We ran r²SCAN+rVV10 on a top Zr atom (originally bonded to 6 F) carrying 3 HCOO (the surface has 3 F fewer) on (-111)-oriented β-ZrF4 surface (1.80 nm² surface cell) and found that its Bader charge of the Zr atom is 2.83 e, its total Bader charge of the ligands is -1.94 e, its outward displacement of the Zr atom is 0.19 Å, its length of the Zr atom's shortest bond to the surface is 2.03 Å and its number of the Zr atom's remaining bonds to the surface is 3. We ran r²SCAN+rVV10 on a top Zr atom (originally bonded to 6 F; already out on the surface, 6.4 Å from its lattice site) carrying 1 CH3CN on fluorinated monoclinic ZrO2(-111), with 18.0 F per nm² (in a rebuilt form of the surface, 1.33 nm² cell) (remark: includes a rearrangement of the surface; the surface has many rebuilt forms, and lower ones may exist; the surface is metastable, as it has a lower form) and found that its Bader charge of the Zr atom is 2.83 e, its total Bader charge of the ligands is 0.11 e, its outward displacement of the Zr atom is -0.35 Å, its length of the Zr atom's shortest bond to the surface is 2.16 Å and its number of the Zr atom's remaining bonds to the surface is 4. We ran r²SCAN+rVV10 on a Zr-on-Al substitution (ZrAl) in ordered AlSb0.75As0.25 (P-43m, #215) (ordered alloy) and found that its Bader charge of the Zr atom (defect charge +1) is 1.65 e.